First-principles data

With B2GP-PLYP-D3(BJ)//ωB97X-D3(BJ), we obtain for gaseous CoH⁻ (quartet, anion of: cobalt monohydride) (remark: the doublet is spin-contaminated, so the true gap may differ much; a ground state's spin is unsure) an Eel(doublet) − Eel(quartet) of -0.23 eV.
With PBE0-D3(BJ)//ωB97X-D3(BJ), we obtain for gaseous MoO(Me-amd) (name: (N,N'-dimethylacetamidinato)oxomolybdenum) (remark: the doublet is spin-contaminated, so the true gap may differ much) an Eel(doublet) − Eel(quartet) of 0.46 eV.